V_Ga near the interface of SiO2 on polar GaN surfaces, 3.3 Å into the GaN from interface 1, the Ga face, (0001), of GaN against SiO2, at a site bonded to 4 N by HSE06 (remark: one site in one model; a metastable level; the defect moves or rebonds away from this site; a broken-symmetry spin state; this method missed its lab check; includes rebonding) => vertical charge transition level above the GaN VBM (charge +2 → +1) 2.54 eV, energy gained by relaxing the defect in charge state +1 from the geometry of charge state +2 1.42 eV, mass-weighted distortion ΔQ (+2/+1) 11.2 amu^½ Å
individual antimony atom on a bare (0001)-oriented alpha-Al2O3 substrate by transition-state theory on PBEsol with r²SCAN+rVV10's prefactor (remark: the same calculation in r2SCAN+rVV10 missed its lab check on barriers) => k_hop per path along the easiest direction (T = 25 °C) 2800 s⁻¹, k_hop per path along the easiest direction (T = 100 °C) 170000 s⁻¹, k_hop per path along the easiest direction (T = 250 °C) 1.7e+07 s⁻¹, k_hop per path along the easiest direction (T = 400 °C) 2.3e+08 s⁻¹
zinc-blende AlAs [F-43m], interstitial H, net spin 1 μB at charge 0 and 0 μB at charge -1 by HISS (remark: one charge is never the lowest (negative U); this method missed its lab check) => (0/-1) acceptor level above the valence band 0.65 eV, (0/-1) acceptor level below the conduction band 1.73 eV
reactant complex of the gas-phase protolysis Cu(hfac)(vtms) + CH3OH → Cu(CH3O)(vtms) + Hhfac, singlet; Hhfac: hexafluoroacetylacetone (enol), hfac: hexafluoroacetylacetonate, vtms: vinyltrimethylsilane, SiC5H12 by PBE0-D3(BJ)//ωB97X-D3(BJ) (remark: not checked against measurements) => H − H(separated reactants) at 298 K -27.9 kJ/mol
COOH on PF3-precovered Mo(110) (3.6 PF3/nm²), 1.12 nm² cell by RPBE//rev-vdW-DF2 (remark: the same calculation in rev-vdW-DF2 missed its lab check on clean surfaces) => E_f [H2O(g)/CH4(g)/H2(g) reference] 1.32 eV, change in adsorbate binding energy from the clean surface (positive = weakened, negative = strengthened) -0.22 eV
amorphous SiO2 with 4.1 OH per nm², band of the Si-O stretch of O bonded to Hf and Si (mixed with the motion of the slab's own bonds; the lower in wavenumber of 2 such; one mode per cell) at the reacting site before the step O-H* + (O)2Hf(C5H5)(NMe2)* → (O)3Hf(C5H5)* + HNMe2 (earlier: HfCp(NMe2)3 binds at O-H and loses NMe2 as HNMe2, then the grafted group loses NMe2 as HNMe2 to another O-H), 1.5 nm² cell by r²SCAN+rVV10 (remark: one small patch, and a learned potential made the glass) => mean length of the bonds involved in the stretch 1.612 Å, bond-parallel Cartesian force constant k∥ between the two bonded atoms 25.6 eV/Å², weight of the assigned motion in the band 46 %
aluminum nitride (AlN), Na_Al center, charge -1, spin 1/2, about Cs symmetry, nucleus: Al with 4 N at 1.87 to 1.88 Å, 1.88 Å from the atom with the most spin, mean of 2 alike by HSE06 (remark: the isotropic part lacks core polarization) => ²⁷Al Fermi contact coupling A_iso -28.7 MHz, ²⁷Al anisotropic hyperfine constant b (A∥ = a + 2b) 1.00 MHz
dinickel silicide (Ni2Si) [Pnma, orthorhombic], freestanding [001]-oriented nanowire, 0.76 nm in diameter,, 30 atoms per repeat, as Ni20Si10 by PBEsol on rescaled r²SCAN geometries (remark: not checked against measurements) => energy per atom relative to the bulk crystal at 0 K 0.840 eV per atom, effective surface energy γ_eff at 0 K (excess energy per nominal area) 2.41 J m⁻²
hydroxyl-covered wurtzite-type ZnO(0001) bearing 5.6 bridge-bonded OH groups per square nanometer, surface Zn atom (bonded to 4 O; 1.3 Å below the adsorbate-free surface's top heavy atom; one of 3 alike) beside intact adsorbed Hf(NMe2)4, coverage 0.92 per nm² by r²SCAN ΔSCF on r²SCAN+rVV10 geometries (remark: its lab check passed, but had no case like this; the slab has an unscreened polarization field; the slab's own field lowers the top's lines by roughly 0.2 eV against the substrate's; a bond of the surface opens) => Zn 2p3/2 initial-state shift vs. the substrate line 0.30 eV
fluorinated monoclinic HfO2(-111) surface (18.3 F/nm²), Al atom (in CH3Al; bonded to C, and to 3 F of the surface) of reacted AlHMe2 (split into CH3Al (on F) and CH4 (with no bond to the surface)), coverage 0.76 per nm² by r²SCAN on r²SCAN+rVV10 geometries (remark: the surface is metastable, as it has a lower form; other products may be lower) => Q_Bader of Al (ground state) 2.43 e, net Bader charge of the core-ionized aluminum atom, core-hole charge included 2.78 e, core-hole-induced increase in the adsorbate's Bader electron count (overestimates CT) 0.26
Ru2Al3 [I4/mmm], Ca migration by the vacancy mechanism, on Al's site, paired with a vacancy of Al by PBEsol on r²SCAN geometries (remark: the same calculation in r2SCAN missed its lab check; an upper bound) => Q at fixed vacancy concentration 0.95 eV
amorphous InZnO_x (In/Zn = 1/5), H atom (neighbours Zn at 1.76 Å (which has 2 O), Zn at 1.78 Å (4 O), Zn at 2.12 Å (4 O); nearest O at 2.55 and 2.62 Å) at an O vacancy with one H 2.7 Å away (charge -1; as H on metal; the missing O was bonded to 4 Zn; the metals nearest to the vacant site are Zn at 1.6 Å, Zn at 1.7 Å, Zn at 1.7 Å, Zn at 2.8 Å and Zn at 3.1 Å) by r2SCAN (remark: such values missed their lab check, which had only other elements; a learned potential made the glass; metals trap two of the electrons, and in HSE06 such forms are almost never as stable as charge +1) => ²H quadrupolar coupling constant (C_Q) -0.035 MHz, electric-field-gradient (EFG) asymmetry η 0.49